Computed values

H interstitial close to the Si(111)/SiO$_2$ interface, 2.0 Å into the amorphous SiO2 from interface 1, bonded to 1 O at charge +1, bonded to 1 Si at charge -1 by HSE06 hybrid DFT (remark: one site in one model; its rebonding leaves an atom further out short of a bond; the defect moves or rebonds away from this site; this method missed its lab check) => isotropic Si-29 hyperfine coupling constant of the atom with the largest spin density, charge state 0 -290.7 MHz